Computed values

According to r2SCAN, Nb₅CrRu₄ in #123 has a mean Nb Bader volume of 13.8 Å³, a mean Cr Bader volume of 13.2 Å³ and a mean Ru Bader volume of 18.5 Å³.

At the r2SCAN level, SrCa₂S₃ in #71 shows a mean Sr Bader volume of 18.1 Å³, a mean Ca Bader volume of 13.7 Å³ and a mean S Bader volume of 34.1 Å³.

According to r2SCAN, AgCd2AlS4 in I-42m has a mean Ag Bader volume of 22.8 Å³, a mean Cd Bader volume of 20.1 Å³, a mean Al Bader volume of 5.3 Å³ and a mean S Bader volume of 29.5 Å³.

At the r2SCAN+rVV10 level, RbSb₂ in #12 shows a mean Rb Bader volume of 31.2 Å³ and a mean Sb Bader volume of 44.4 Å³.

At the r2SCAN level, V₄CAs₂ in #55 shows a mean V Bader volume of 10.1 Å³, a mean C Bader volume of 11.5 Å³ and a mean As Bader volume of 19.7 Å³.

According to r2SCAN, Ti3NbGa2C2 in P3m1 has a mean Ti Bader volume of 9.7 Å³, a mean Nb Bader volume of 13.8 Å³, a mean Ga Bader volume of 21.2 Å³ and a mean C Bader volume of 12.5 Å³.

At the r2SCAN+rVV10 level, C₁₂H₁₀FN₃O in #4 shows a mean C Bader volume of 10.7 Å³, a mean H Bader volume of 5.9 Å³, a mean O Bader volume of 14.9 Å³, a mean N Bader volume of 10.5 Å³ and a mean F Bader volume of 15.9 Å³.

At the r2SCAN level, BaIrCuZn in #160 shows a mean Ba Bader volume of 29.3 Å³, a mean Ir Bader volume of 27.2 Å³, a mean Cu Bader volume of 17.2 Å³ and a mean Zn Bader volume of 17.1 Å³.

According to r2SCAN+rVV10, Cs2ReCl6 in Fm-3m has a mean Cs Bader volume of 35.0 Å³, a mean Re Bader volume of 13.3 Å³ and a mean Cl Bader volume of 29.7 Å³.

At the r2SCAN+rVV10 level, GdCl₄ in #12 shows a mean Gd Bader volume of 16.8 Å³ and a mean Cl Bader volume of 32.0 Å³.

At the r2SCAN+rVV10 level, Ba₂AgSb₂ in #12 shows a mean Ba Bader volume of 29.8 Å³, a mean Ag Bader volume of 27.1 Å³ and a mean Sb Bader volume of 43.2 Å³.

According to r2SCAN+U, KPuMo₂O₈ in #164 has a mean K Bader volume of 20.1 Å³, a mean Pu Bader volume of 19.5 Å³, a mean Mo Bader volume of 11.3 Å³ and a mean O Bader volume of 19.6 Å³.